Calculated properties

Within r²SCAN, an O atom (bonded to 1 In, 1 Ga and 1 Zn at 1.79 to 2.09 Å) in amorphous InGaZnO4 (defect-free, quenched sample 1) (remark: such values missed their lab check; a learned potential made the glass) is found to have a ¹⁷O quadrupolar coupling constant C_Q of 4.95 MHz and a ηQ of 0.84.